a (001) superlattice of rock-salt MgO and BeO, 4 and 2 cation planes in turn, stress-free, space group Pmn21, pseudocubic axes a ≤ b / PBEsol on r2SCAN+rVV10 geometries (remark: not checked against measurements; the rock-salt cell is probably only metastable) / mean Born effective charge of Mg along a 1.99 e / mean Born effective charge of Mg along b 1.99 e / mean Born effective charge of Mg along c 1.97 e / mean Born effective charge of Be along a 1.85 e / mean Born effective charge of Be along b 1.85 e / mean Born effective charge of Be along c 2.04 e